Mo(C₆H₆)₂/H(1 ML, fcc)/Co(0001) (adsorbed without dissociation, 1.19/nm²) was studied in r2SCAN+rVV10, where its adsorbate net charge from Bader analysis equals 0.33 e, its work function change upon adsorption equals -2.02 eV and its absolute net spin population of the adsorbate from Hirshfeld analysis equals 0.37 μB.
CHC* on CO-precovered Rh(111), 6.0 CO nm⁻² (1.01 nm² of surface per periodic cell) was studied in rev-vdW-DF2, where its q_ads (Bader) equals -0.41 e, its adsorption-induced work function change equals -0.36 eV and its highest harmonic wavenumber of the adsorbate equals 3064 cm^-1.
SiFI adsorption on Ni-terminated δ-Ni₂Si(100), axes ordered b < a < c was studied in rev-vdW-DF2 (remark: an adsorbate has partly split), where its q_ads (Bader) equals 0.23 e, its ΔWF on adsorption, 1.05 nm² per adsorbate equals 0.17 eV and its highest harmonic wavenumber of the adsorbate equals 826 cm^-1.
AlH₃I on Al-terminated γ-TiAl(110) was studied in rev-vdW-DF2 (remark: a bond is so stretched that an adsorbate may be little more than its pieces), where its q_ads (Bader) equals -1.79 e, its ΔWF on adsorption, 1.37 nm² per adsorbate equals 0.41 eV and its highest harmonic wavenumber of the adsorbate equals 1333 cm^-1.
adsorbed AlCl₃ on bare Ti(0001) (adsorbed without dissociation, 0.84/nm²) was studied in r2SCAN+rVV10 (remark: may include a change of the slab's magnetic state; the slab's magnetism is unchecked; the slab's magnetism is probably much exaggerated; at best metastable, as a reacted form is lower in r2SCAN+rVV10; some Bader basins are ill defined), where its adsorbate net charge from Bader analysis equals -1.36 e.
tricarbonyl(1,3-cyclohexadiene)ruthenium adsorbed on amorphous Al2O3 with 7.2 OH per nm² (adsorbed without dissociation, 0.90/nm²) was studied in r2SCAN+rVV10 (remark: one small patch, and a learned potential made the glass; the surface is metastable, as it has a lower form), where its adsorbate net charge from Bader analysis equals -0.02 e and its vacuum energy level shift on adsorption equals -0.46 eV.
CHNH2 adsorbed on Si-terminated tetragonal WSi2(112) was studied in rev-vdW-DF2 (remark: the surface itself rearranges), where its q_ads (Bader) equals -1.01 e, its ΔWF on adsorption, 1.24 nm² per adsorbate equals -0.54 eV and its highest harmonic wavenumber of the adsorbate equals 3460 cm^-1.
Within r2SCAN+rVV10, MoO₂Cl₂ on the diamond (100) (2×1) reconstructed surface with each dimer atom capped by one H (adsorbed without dissociation, 0.99/nm²) is found to have an adsorbate net charge from Bader analysis of -0.03 e and a vacuum energy level shift on adsorption of 0.27 eV.
Within r2SCAN+rVV10, H₂O₂ adsorbed on freestanding monolayer h-BN (adsorbed without dissociation, 0.74/nm²) is found to have an adsorbate net charge from Bader analysis of -0.02 e and a vacuum energy level shift on adsorption of 0.28 eV.
Within rev-vdW-DF2, Ru(tmm)(CO)3 adsorbed on Ru(0001) precovered with 7.5 H per nm² (1.59 nm² cell, tmm: trimethylenemethane) (remark: an adsorbed state may be short-lived) is found to have a q_ads (Bader) of -0.74 e, an adsorption-induced work function change of -0.31 eV and a highest harmonic wavenumber of the adsorbate of 3115 cm^-1.
Within r2SCAN+rVV10, RuCp2 adsorbed on bare Si(100), with buckled dimers (p(2×2)) (coverage 0.85 per nm², intact) (remark: partly dissociated, with a bond stretched by over 18%) is found to have an adsorbate net charge from Bader analysis of -0.70 e and a vacuum energy level shift on adsorption of -1.26 eV.
Within rev-vdW-DF2, CH₂C(ads) on Ir(111) is found to have a q_ads (Bader) of -0.31 e, a ΔWF on adsorption, 1.03 nm² per adsorbate of -0.39 eV and a highest harmonic wavenumber of the adsorbate of 3098 cm^-1.
Within r2SCAN+rVV10, ClF3 adsorbed on fluorinated monoclinic HfO2(-111), with 18.3 F per nm² (coverage 0.76 per nm², intact) (remark: partly dissociated, with a bond stretched by over 18%; the surface is metastable, as it has a lower form; a bond of the surface opens) is found to have an adsorbate net charge from Bader analysis of 0.02 e and a vacuum energy level shift on adsorption of -0.61 eV.
Co(iPr-amd)2 adsorbed on Si-terminated CoSi2(111) precovered with 5.4 Cl per nm² (1.49 nm² cell, iPr-amd: N,N'-diisopropylacetamidinate) was studied in rev-vdW-DF2 (remark: includes a transfer of charge that depends on the cell, and is probably overstated), where its q_ads (Bader) equals 0.55 e, its adsorption-induced work function change equals -0.76 eV and its highest harmonic wavenumber of the adsorbate equals 3069 cm^-1.
Within rev-vdW-DF2, Ta((CH3)3CN)(N(CH3)2) adsorbed on Si-terminated TaSi2(10-12) is found to have a q_ads (Bader) of -0.36 e, a ΔWF on adsorption, 1.53 nm² per adsorbate of -1.00 eV and a highest harmonic wavenumber of the adsorbate of 3018 cm^-1.
Within r2SCAN+rVV10, SiHMe3 adsorbed on amorphous InGaZnO4 with 6.9 OH per nm² (adsorbed without dissociation, 0.86/nm²) (remark: one small patch, and a learned potential made the glass; the surface is metastable, as it has a lower form) is found to have an adsorbate net charge from Bader analysis of 0.01 e and a vacuum energy level shift on adsorption of -0.03 eV.
Within r2SCAN+rVV10, trisilylamine adsorbed on θ-TaN(0001), with a full layer of NH in the places of the next N (adsorbed without dissociation, 1.12/nm²) (remark: an idealized termination) is found to have an adsorbate net charge from Bader analysis of 0.00 e and a work function change upon adsorption of 0.14 eV.
Within rev-vdW-DF2, CNH₂(ads) on Cu(111) is found to have a q_ads (Bader) of -0.26 e, a ΔWF on adsorption, 0.9 nm² per adsorbate of -1.03 eV and a highest harmonic wavenumber of the adsorbate of 3461 cm^-1.
Within r2SCAN+rVV10, GaMe3 adsorbed on amorphous SiO2 with 4.1 Si-CH3 per nm² (adsorbed without dissociation, 0.69/nm²) (remark: one small patch, and a learned potential made the glass; at best metastable, as a reacted form is lower in r2SCAN+rVV10) is found to have an adsorbate net charge from Bader analysis of -0.01 e and a vacuum energy level shift on adsorption of 0.31 eV.
Within rev-vdW-DF2, MoO₂Cl₂ on Si/Mo(110) at an Si precoverage of 16.9 atoms/nm² (1.12 nm² of surface per periodic cell) (remark: the surface itself rearranges; the layer rearranges into a higher form than its reference, and a lower one may exist; a ligand has nearly left the adsorbed molecule) is found to have a q_ads (Bader) of -1.69 e, an adsorption-induced work function change of 0.58 eV and a highest harmonic wavenumber of the adsorbate of 964 cm^-1.
HfI4 adsorbed on TiN(111), with a full layer of NH in the places of the next N (coverage 1.08 per nm², intact) was studied in r2SCAN+rVV10 (remark: an idealized termination), where its adsorbate net charge from Bader analysis equals 0.06 e and its work function change upon adsorption equals 3.42 eV.
Within rev-vdW-DF2, the CH₃NCH adsorbate on a Ni/Si-terminated NiSi(010) slab (bulk axes b < a < c) is found to have a q_ads (Bader) of -0.99 e, a ΔWF on adsorption, 1.16 nm² per adsorbate of -0.77 eV and a highest harmonic wavenumber of the adsorbate of 3035 cm^-1.
Within r2SCAN+rVV10, dicobalt hexacarbonyl tert-butylacetylene adsorbed on Ge(100)-(2×1), with one H on each dimer atom (adsorbed without dissociation, 0.78/nm²) is found to have an adsorbate net charge from Bader analysis of -0.05 e and a vacuum energy level shift on adsorption of -0.58 eV.
ZrCp(NMe2)3 adsorbed on bare Pt(111) (adsorbed without dissociation, 0.94/nm²) was studied in r2SCAN+rVV10, where its adsorbate net charge from Bader analysis equals 0.61 e and its work function change upon adsorption equals -2.42 eV.
Within r2SCAN+rVV10, AlMe2Cl adsorbed on GaN(10-10), with one NH2 on each top Ga and one H on each top N (adsorbed without dissociation, 1.01/nm²) is found to have an adsorbate net charge from Bader analysis of 0.01 e and a vacuum energy level shift on adsorption of 0.97 eV.
Within r2SCAN+rVV10, AlMe3 adsorbed on β-Si3N4(0001) with 6.0 NH2 and 6.0 NH per nm² (adsorbed without dissociation, 0.67/nm²) is found to have an adsorbate net charge from Bader analysis of -0.02 e and a vacuum energy level shift on adsorption of 1.02 eV.
N₂O/β-Ga₂O₃(010) (clean surface) (adsorbed without dissociation, 0.73/nm²) was studied in r2SCAN+rVV10 (remark: the surface is metastable, as it has a lower form), where its adsorbate net charge from Bader analysis equals 0.04 e and its vacuum energy level shift on adsorption equals -0.42 eV.
Within rev-vdW-DF2, Mo(OH)Cl* on the Mo/N-terminated β-Mo₂N(001) surface is found to have a q_ads (Bader) of -0.57 e, a ΔWF on adsorption, 1.08 nm² per adsorbate of -0.14 eV and a highest harmonic wavenumber of the adsorbate of 3591 cm^-1.
SiH adsorbed on the (110) facet of tetragonal-phase MoSi₂ terminated by molybdenum and silicon was studied in rev-vdW-DF2, where its q_ads (Bader) equals -0.29 e, its ΔWF on adsorption, 1.25 nm² per adsorbate equals 0.03 eV and its highest harmonic wavenumber of the adsorbate equals 2100 cm^-1.
atomic O adsorbed on bare monoclinic ZrO2(001) (coverage 0.93 per nm²) was studied in r2SCAN+rVV10 (remark: the surface is metastable, as it has a lower form), where its adsorbate net charge from Bader analysis equals -0.69 e, its vacuum energy level shift on adsorption equals 0.11 eV and its absolute net spin population of the adsorbate from Hirshfeld analysis equals 0.00 μB.
CHCHCHCHCCH adspecies on the Si-terminated (011) surface of PtSi (cell axes b < a < c) was studied in rev-vdW-DF2, where its q_ads (Bader) equals -1.87 e, its ΔWF on adsorption, 1.58 nm² per adsorbate equals -0.44 eV and its highest harmonic wavenumber of the adsorbate equals 3052 cm^-1.
the cyclo[CH₂CH₂CHCHCH] ring on the Ru/Si termination of CsCl-type RuSi(110) was studied in rev-vdW-DF2, where its q_ads (Bader) equals -0.23 e, its ΔWF on adsorption, 0.97 nm² per adsorbate equals -0.73 eV and its highest harmonic wavenumber of the adsorbate equals 3080 cm^-1.